Compound  Symmetry  Case  Method  Remark  Result
SiH₃SiHSiH₃ on Si-terminated tetragonal MoSi₂(112) in the presence of preadsorbed iodine (5.6 × 10¹⁴ atoms/cm²)  -  supercell area of 1.24 nm²  rev-vdW-DF2  this method missed its lab check on clean surfaces; the surface itself rearranges; the layer rearranges into a higher form than its reference, and a lower one may exist; the search may have missed a lower arrangement of the layer  formation energy (reference species: SiH₄(g), H₂(g)) -0.08 eV; weakening of adsorption relative to the clean surface (positive if weaker) 1.00 eV
orthorhombic Ni₂Si (dinickel silicide)  Pnma, #62  Sn substituting for Ni, lowest-energy inequivalent site, rich limits bounded by the elemental phases or spontaneous vacancy formation, competing compounds not considered  r²SCAN  not checked against measurements  Sn impurity formation energy in the Ni-rich limit, referenced to bulk Sn 3.57 eV; Sn impurity formation energy in the Si-rich limit, referenced to bulk Sn 2.78 eV